Simulation summary

| Compound | Case | Theory | Remark | Result |
|---|---|---|---|---|
| W(110) (clean surface) | reaction Mo(NMe2)4 → Mo(NMe2)3* + NMe2* (Mo(NMe2)4 = tetrakis(dimethylamido)molybdenum) at a full inhibitor layer of aniline (bound by aniline → C6H6N* + ½ H2; 2.7 per nm²), less one molecule per cell,, 1.48 nm² surface unit cell, gas-phase pressure of 10 Pa | transition-state theory on r²SCAN+rVV10 | not checked against measurements; a higher saddle may lie on the way; its electronic state is in doubt; with estimated vibrations | log10 of the pre-exponential factor for the reaction from the adsorbed state in s⁻¹ at 250 °C 8.6; log10 k$_{fwd}$ (k$_{fwd}$ in s⁻¹, adsorbed reactant) at 250 °C -1.0 |
| a-HfO$_{2}$ (6.7 OH/nm²) | reaction [C4H9S]* + Y(MeCp)3 → MeCp* + [C4H9S]Y(MeCp)2 (Y(MeCp)3 = tris(methylcyclopentadienyl)yttrium) at a full inhibitor layer of butanethiol (bound by BuSH + OH* → C4H9S* + H2O; 3.3 per nm²), 1.19 nm² surface unit cell | rev-vdW-DF2//r²SCAN+rVV10 | not checked against measurements; one patch of a glass that a learned potential made | reaction energy including product desorption, relative to the separated reactants 1.21 eV |
| a-WO$_{3}$ surface (4.1 OH nm⁻²) representing the native oxide of tungsten | tetrakis(dimethylamido)hafnium adsorbed on a full inhibitor layer of butylphosphonic acid (bound by BuPO3H2 + OH* → PC4H10O3* + H2O; 1.4 per nm²), less one molecule per cell,, 1.46 nm² surface unit cell, gas-phase pressure of 10 Pa | transition-state theory on rev-vdW-DF2//r²SCAN+rVV10 | not checked against measurements; one patch of a glass that a learned potential made; with estimated vibrations | common logarithm of the fraction of sites occupied by the intact molecule at equilibrium at 250 °C, disregarding reactions -8.7 |
| a-SiO$_{2}$ (4.1 OH/nm²) | reaction O-H* + NiCp2 → O-Ni(C5H5)* + CpH (NiCp2 = bis(cyclopentadienyl)nickel), 1.45 nm² surface unit cell, gas-phase pressure of 10 Pa | transition-state theory on rev-vdW-DF2//r²SCAN+rVV10 | this method missed its lab check on sticking probabilities; its electronic state is in doubt; one patch of a glass that a learned potential made; the reference surface relaxed to a lower form; the slab has a lower form | log10 of the rate constant of the reverse reaction in s⁻¹ at 250 °C 8.0 |
| Ru(0001) (clean surface) | bis(cyclopentadienyl)dimethylhafnium adsorbed on a full inhibitor layer of trimethoxy(propyl)silane (bound by Si(nPr)(OMe)3 → SiC6H15O3* + ½ H2; 1.9 per nm²), 1.57 nm² surface unit cell, gas-phase pressure of 10 Pa | transition-state theory on rev-vdW-DF2//r²SCAN+rVV10 | not checked against measurements; with estimated vibrations | common logarithm of the fraction of sites occupied by the intact molecule at equilibrium at 250 °C, disregarding reactions -9.3 |
| Mo(110) (clean surface) | reaction HfCp2Me2 → Hf(C5H5)2Me* + Me* (HfCp2Me2 = bis(cyclopentadienyl)dimethylhafnium), 1.12 nm² surface unit cell, gas-phase pressure of 10 Pa | transition-state theory on rev-vdW-DF2//r²SCAN+rVV10 | this method missed its lab check on sticking probabilities; a higher saddle may lie on the way; a lower path may exist; other bonds change too; the adsorbed molecule has a nearly broken bond | log10 k$_{fwd}$ (k$_{fwd}$ in s⁻¹, adsorbed reactant) at 250 °C 12.2 |
| pristine (100) surface of TiN | bis(ethylcyclopentadienyl)ruthenium adsorbed on a full inhibitor layer of benzaldehyde (bound by benzaldehyde → benzaldehyde*; 2.2 per nm²), less one molecule per cell,, 1.78 nm² surface unit cell | r²SCAN+rVV10 | not checked against measurements | energy change on adsorption of the intact molecule (negative if bound) -1.56 eV |
| Cu(111) (clean surface) | reaction Ru(PhEt)(Et-chd) → Ru(PhEt)* + Et-chd* (Ru(PhEt)(Et-chd) = (1-ethyl-1,4-cyclohexadiene)(ethylbenzene)ruthenium) at a full inhibitor layer of acetic acid (bound by AcOH → C2H3O2* + ½ H2; 6.7 per nm²), less one molecule per cell,, 1.48 nm² surface unit cell, gas-phase pressure of 10 Pa | transition-state theory on r²SCAN+rVV10 | not checked against measurements; a surface atom is drawn up, over an unknown barrier; from a constrained structure, not a true saddle; the final products' energy is unknown; the inhibitors move aside, over an unknown barrier; with estimated vibrations | log10 of the net rate per site in s⁻¹ at 150 °C, ignoring competing reactions -30.1; log10 of the net rate per site in s⁻¹ at 250 °C, ignoring competing reactions -24.2; log10 of the net rate per site in s⁻¹ at 350 °C, ignoring competing reactions -20.2 |
| Pt(111) (clean surface) | (2,4-dimethylpentadienyl)(ethylcyclopentadienyl)ruthenium adsorbed, 1.07 nm² surface unit cell | r²SCAN+rVV10 | its electronic state is in doubt; the adsorbed molecule has a nearly broken bond | shortest ruthenium–platinum distance, from the molecule to the surface 2.54 angstrom; shortest carbon–platinum distance, from the molecule to the surface 2.08 angstrom; maximum relative elongation of the molecule's Ru–C bonds on adsorption 93 %; Bader charge of the adsorbate 0.44 e |
| a-Al$_{2}$O$_{3}$ (7.2 OH/nm²) | reaction O-H* + MoCl5 → O-MoCl4* + HCl at a full inhibitor layer of benzoic acid (bound by PhCOOH + OH* → C7H5O2* + H2O; 4.5 per nm²), 1.11 nm² surface unit cell, gas-phase pressure of 10 Pa | transition-state theory on rev-vdW-DF2//r²SCAN+rVV10 | not checked against measurements; from a constrained structure, not a true saddle; one patch of a glass that a learned potential made; the final products' energy is unknown; the slab has a lower form; with estimated vibrations | log10 of the net rate per site in s⁻¹ at 250 °C, ignoring competing reactions -45.0; log10 of the net rate per site in s⁻¹ at 400 °C, ignoring competing reactions -35.5; log10 of the net rate per site in s⁻¹ at 550 °C, ignoring competing reactions -29.4 |